InF in #225
functional: DFT (LDA)
electron effective mass: 0.15 m0

CaIn2ZrO6 in #155, using the PbIn2ZrO6 cell parameters
functional: mBJ
electron effective mass: 1.18 m0

BaMnO3 in #160, +1.5% equibiaxial strain in (0001)
functional: DFT-r2SCAN
remark: doubtful
electron effective mass: 6.14 m0

ordered Mg1.5Zn1.5Al2N4 in #5
functional: DFT-PBE
electron effective mass: 0.23 m0

ordered GeS0.125Se0.375Te0.5 in #6, +2.4% uniaxial deformation along [010], cell otherwise fixed
functional: DFT (LDA)
electron effective mass: 0.30 m0

ordered YSc0.5In0.25Ga0.25N2 in #8, (001) plane strained biaxially by -3.6%, remaining dimensions unchanged
functional: DFT-r2SCAN
electron effective mass: 0.31 m0

SrC2-II in C2/c, -2% uniaxial strain along [001]
functional: DFT-PBE
electron effective mass: 0.52 m0

ferruccite (NaBF4) in Cmcm
functional: PBE+D3(BJ)
electron effective mass: 0.63 m0

Pb3Si3N8 in #174
functional: LAK
electron effective mass: 0.26 m0

Hf2S3Se in P3m1, at 2 GPa
functional: optB88-vdW
electron effective mass: 0.50 m0

rock-salt NaBr in #225, under an applied pressure of 1.5 GPa
functional: DFT-PBEsol
electron effective mass: 0.30 m0

ordered K0.5Li0.5TaO3 in #25, +1.6% uniaxial deformation along [010], cell otherwise fixed
functional: DFT-PBE
electron effective mass: 0.49 m0